Calculated properties

With r²SCAN+U+rVV10, we obtain for TlCuCoCl4 (I-4) a magnitude of m_s(Co) with SOC of 2.57 Bohr magnetons and a net spin magnetic moment including spin–orbit interaction of 3.00 μB per formula unit.

Calculations on TiNb3 (P4/mmm) with r²SCAN yield a mean atoms-in-molecules (AIM) basin volume for Ti of 12.8 Å^3 and a mean atoms-in-molecules (AIM) basin volume for Nb of 19.5 Å^3.

With r²SCAN, we obtain for La2PdAl7 (P-4m2) a formation enthalpy of -0.56 eV per atom.

Calculations on SrZrSb (P4/nmm) with r²SCAN+rVV10 yield a resistivity–mean free path product along the worst axis of 620 ×10⁻¹⁶ Ω m².

Calculations on Ni2RhZn6 (P-3m1) with r²SCAN yield a resistivity–mean free path product along the worst axis of 14.3 ×10⁻¹⁶ Ω m².

Calculations on PaAgSbN (P4/nmm) with r²SCAN yield an ε″ (interband, 3 eV) of 10 and an ε″ (interband, 5 eV) of 8.6.

Calculations on CaGeF (R-3m) with r²SCAN yield a mean atoms-in-molecules (AIM) basin volume for Ca of 13.1 Å^3, a mean atoms-in-molecules (AIM) basin volume for Ge of 26.5 Å^3 and a mean atoms-in-molecules (AIM) basin volume for F of 15.4 Å^3.

Calculations on YNb4N6 (Cmcm) with r²SCAN yield a ⟨q_Bader⟩(Y) of 2.05 e, a ⟨q_Bader⟩(Nb) of 2.04 e and a ⟨q_Bader⟩(N) of -1.70 e.

Calculations on Cs2Mn(AsO4)(CO3) (P21/m) with r²SCAN+U yield an energy offset ΔE to the next same-spin valence band of 0.00 eV.

With r²SCAN+rVV10, we obtain for Zn4TeSe3 (R3m) a mean atoms-in-molecules (AIM) basin volume for Zn of 15.1 Å^3, a mean atoms-in-molecules (AIM) basin volume for Te of 36.4 Å^3 and a mean atoms-in-molecules (AIM) basin volume for Se of 31.2 Å^3.

Calculations on Sr2CaInN (P4/mmm) with r²SCAN+rVV10 yield a PDOS(E_F) of strontium 4d orbitals per eV per atom of Sr of 0.35, a PDOS(E_F) of calcium 3d orbitals per eV per atom of Ca of 0.21, a PDOS(E_F) of indium 5s orbitals per eV per atom of In of 0.012, a PDOS(E_F) of indium 5p orbitals per eV per atom of In of 1.09 and a PDOS(E_F) of nitrogen 2p orbitals per eV per atom of N of 0.20.

With r²SCAN+rVV10, we obtain for Rb4Br3F (P2/c) an effective mass of electrons normal to the (100) plane of 0.40 m_0, a m_e* along b of 0.41 m_0 and an electron mass parallel to the c-axis of 0.41 m_0.

Calculations on Zr3ZnC (Cmcm) with r²SCAN yield a resistivity–mean free path product along the worst axis of 31.2 ×10⁻¹⁶ Ω m².

Calculations on Mn3Fe (Immm) with r²SCAN (remark: metallic, and in good metals electrons carry most of the heat) yield a B/G of 1.19, a longitudinal sound velocity of 5.15 km s⁻¹, a shear sound velocity of 3.24 km s⁻¹, an average sound speed v_avg of 3.57 km s⁻¹, a Debye temperature (Θ_D) of 457 K and a minimal lattice thermal conductivity (k_min) of 1.2 W m⁻¹ K⁻¹.

Calculations on C2H3KN8O2 (P-1) with r²SCAN+rVV10 yield an effective mass of electrons at an angle of 8° to the crystallographic c axis of 1.3 m_0, an electron effective mass m_e* at 20° to [1−10] of 4.3 m_0 and an electron effective mass m_e* at 14° to [110] of 10 m_0.

Calculations on calcium disilicide (P4332) with r²SCAN yield a closest Si–Si contact distance of 2.35 Å and a minimum calcium–silicon bond distance d_min of 3.13 Å.